a-InGaZnO4 at a low density of 4.75 g/cm³, Ga atom (bonded to 4 O; 3.65 Å from the defect) at an O vacancy (charge +2; the missing O was bonded to 1 In and 2 Ga; nearest metals In at 2.0 Å, Ga at 2.7 Å, Ga at 3.0 Å, Ga at 3.2 Å and Ga at 3.7 Å); HSE06 on r2SCAN geometries (remark: such values missed their lab check; a learned potential made the glass; includes a lasting rearrangement of the glass); ⁷¹Ga QCC (C_Q): -18.4 MHz